Task: estimate the r²SCAN result for Fe$_2$RuPd (Fm$\bar{3}$m).
Answer: G-modulus 70 GPa and Young modulus 188 GPa

Task: estimate the r²SCAN+U result for Li4Ni3Mn3Nb2O16 (P1).
Answer: G-modulus 63 GPa and Young modulus 160 GPa

Task: estimate the r²SCAN+U result for Cd$_2$CoO$_4$ (Fd$\bar{3}$m).
Answer: G-modulus 47 GPa and Young modulus 128 GPa

Q: What does r²SCAN give for V$_6$InSn (Amm2)?
A: The G-modulus is 69 GPa and the Young modulus is 173 GPa.